DFT results

[rev-vdW-DF2//r²SCAN+rVV10] amorphous SiO2 with 4.1 OH/nm², reaction C3H9Si* + H2 → C3H10Si + H* at a full inhibitor layer of (diethylamino)trimethylsilane (bound by SiMe3(NEt2) + H* → SiC3H9* + C4H11N; 2.8 per nm²), slab cell with a surface area of 1.45 nm² (remark: r2SCAN+rVV10 missed its lab check on layers' densities and losses; one patch of a glass that a learned potential made; the slab has a lower form): activation energy from the adsorbed state = 2.42 eV, transition-state energy relative to the separated reactants = 2.38 eV, reaction energy before product desorption, relative to the separated reactants = 0.77 eV, overall reaction energy, separated reactants to separated products = 1.13 eV, reaction energy for desorption of the gaseous product = 0.36 eV